DFT results

Formula  Symmetry  Theory  Remark  Volume per atom [Å^3/atom]
CaBi$_{2}$ZrO$_{6}$  No. 148  HISS  -  15
Cs$_{2}$RbWO$_{3}$F$_{3}$  No. 146  PET-OMat-S (machine-learned potential)  doubtful: the cells may differ in a second way, such as a distortion that only some of them made, so their differences needn't come from the stated change  21